Simulation summary

DFT (PBE) predicts that AlSb (space group Cmcm) has a density of states within about 0.2 eV of the Fermi level of 0.323 states/eV per atom. PBE+D4 predicts that a (010) film of MgAl5 (film thickness ~7 Å, {110}-oriented with respect to the parent cubic axes) has a density of states within about 0.2 eV of the Fermi level of 0.476 states/eV per atom. DFT (PBE) predicts that the (10-10) face of CoCu (space group P-3m1) (4.4 Å slab) has a density of states within about 0.2 eV of the Fermi level of 0.904 states/eV per atom, a spin polarisation near the Fermi level of -67.83 % and a largest spin moment on one atom of 1.851 μB. optB86b-vdW predicts that the (010) face of InSb (indium monoantimonide) (space group Pmmn) (9.1 Å slab) has a density of states within about 0.2 eV of the Fermi level of 0.716 states/eV per atom. LDA (VWN) gives a sheet of Ce2TeI2 (space group R-3m) (2-layer-thick film) a density of states within about 0.2 eV of the Fermi level of 3.394 states/eV per atom, a spin polarisation near the Fermi level of 83.49 % and a largest spin moment on one atom of 1.018 μB. r2SCAN meta-GGA predicts that NiCuAl2 (space group P4/mmm) has a density of states within about 0.2 eV of the Fermi level of 0.219 states/eV per atom. DFT (PBEsol) gives Ni2In3 (space group P-3m1) a density of states within about 0.2 eV of the Fermi level of 0.353 states/eV per atom. DFT (PBEsol) gives the (10-10) face of TaMoN2 (space group P-3m1) (5.0 Å slab) (remark: doubtful) a density of states within about 0.2 eV of the Fermi level of 0.387 states/eV per atom. rSCAN gives the (100) face of ordered TiSi0.5Ge0.5 (space group Pmn2_1) (5.5 Å slab) a density of states within about 0.2 eV of the Fermi level of 0.460 states/eV per atom. DFT (PBEsol) gives InBP2 (space group R3m) a density of states within about 0.2 eV of the Fermi level of 0.099 states/eV per atom. revPBE+D3(BJ) gives Si3C2Ge (space group I-4m2) a density of states within about 0.2 eV of the Fermi level of 0.188 states/eV per atom. DFT (PBE) predicts that the (10-10) surface of hcp Fe (space group P63/mmc) (4.3 Å film) (remark: doubtful) has a density of states within about 0.2 eV of the Fermi level of 2.161 states/eV per atom.